Computed values

GaCuTeSe (#9) was studied in r2SCAN+rVV10, where its density equals 5.85 g/cm^3, its energy relative to competing phases equals 14 meV/atom and its atomisation energy per atom equals 3.52 eV atom⁻¹.
trigonal platinum dibismuthide (#157) was studied in rev-vdW-DF2, where its density equals 12.86 g/cm^3, its energy relative to competing phases equals 16 meV/atom and its density of states at the Fermi level equals 0.33 per eV per atom. When PtBi2 (pyrite, Pa-3) is measured, the density is 13.526 g/cm³ (298 K).
Ni4TaHf7 (#74) was studied in r²SCAN, where its density equals 13.01 g/cm^3, its atomisation energy per atom equals 6.19 eV atom⁻¹ and its density of states at the Fermi level equals 0.864 per eV per atom.
Ag2AlBTe4 (I-4) was studied in r²SCAN, where its density equals 5.77 g/cm^3, its energy relative to competing phases equals 99 meV/atom and its atomisation energy per atom equals 3.21 eV atom⁻¹.
Within r²SCAN, CoNaGe2O6 (#12) is found to have a density of 4.55 g/cm^3, an energy relative to competing phases of 18 meV/atom and an atomisation energy per atom of 4.78 eV atom⁻¹.
LiSb3Te2 (#164) was studied in PBEsol, where its density equals 6.25 g/cm^3 and its energy relative to competing phases equals 67 meV/atom.
Within r²SCAN, AlCdGe3Si3AsS (#160) is found to have a density of 4.08 g/cm^3 and an atomisation energy per atom of 3.87 eV atom⁻¹.
PdNiNd2O5 (#76) was studied in r²SCAN, where its density equals 7.56 g/cm^3 and its energy relative to competing phases equals 28 meV/atom.
AlNbZr2 (#63) was studied in r²SCAN, where its density equals 6.34 g/cm^3, its energy relative to competing phases equals 50 meV/atom, its atomisation energy per atom equals 5.60 eV atom⁻¹ and its density of states at the Fermi level equals 0.74 per eV per atom.
Within r²SCAN, Pd8Ge (I4/mmm) is found to have a density of 11.49 g/cm^3, an energy relative to competing phases of 43 meV/atom, an atomisation energy per atom of 4.23 eV atom⁻¹ and a density of states at the Fermi level of 1.17 per eV per atom.
RuRh3Be16Al4 (Pm) was studied in r²SCAN, where its density equals 4.85 g/cm^3, its energy relative to competing phases equals -7 meV/atom, its atomisation energy per atom equals 4.62 eV atom⁻¹ and its density of states at the Fermi level equals 0.12 per eV per atom.
Within vdW-DF3-opt2, Bi3Se4 (#166) is found to have a density of 7.75 g/cm^3, an energy relative to competing phases of 50 meV/atom and a density of states at the Fermi level of 0.37 per eV per atom.
Within PBEsol, Al2CoNb5 (#140) is found to have a density of 7.37 g/cm^3, an energy relative to competing phases of 79 meV/atom and a density of states at the Fermi level of 0.92 per eV per atom.
ScMnPd2 (P4/mmm) was studied in r²SCAN, where its density equals 8.06 g/cm^3, its energy relative to competing phases equals 14 meV/atom, its atomisation energy per atom equals 4.58 eV atom⁻¹ and its density of states at the Fermi level equals 0.50 per eV per atom.
Zr2Co2SnTe (R3m) was studied in r2SCAN+rVV10, where its density equals 8.17 g/cm^3, its energy relative to competing phases equals 16 meV/atom and its atomisation energy per atom equals 5.31 eV atom⁻¹.
Within r2SCAN+U, CoNiO3 (#2) is found to have a density of 6.02 g/cm^3 and an energy relative to competing phases of 65 meV/atom.